According to HSE06, substitutional magnesium on the silver site in TiAg2Al9 (P4/mmm) (1 out of 8) has a ΔE_sub of -0.3 eV.

According to PBEsol, F substituting for N in Zr4BN2 (Cmcm) (1 in 12) has a ΔE_sub of 0.4 eV.

At the N12 level, Ga substituting for Cd (site 1 of 3) in Cd4S3Se (Pmn21) (1 in 16) (remark: doubtful: it includes the strain energy of another functional's geometry) shows a ΔE_sub of 0.7 eV.

At the MACE-MPA-0 (machine-learned potential) level, substitutional magnesium on the indium site (site 1 of 3) in In7Te10 (R32) (1 out of 14) shows a ΔE_sub of -0.5 eV.

At the PBEsol level, Au substituting for Ge in Hf3Ge2 (P4/mbm) (1 in 12) shows a ΔE_sub of 1.2 eV.

At the r²SCAN+rVV10 level, Nb substituting for V in Mg3V2O8 (Cmce) (1 in 4) shows a ΔE_sub of -0.7 eV.

According to LDA, substitutional antimony on the magnesium site in β-NaFeO2-type MgSiN2 (1 out of 8) (remark: doubtful: it includes the strain energy of another functional's geometry) has a ΔE_sub of 6.4 eV.

According to HSE06, substitutional tin on the iridium site in A15 Cr3Ir (1 out of 8) has a ΔE_sub of 1.0 eV.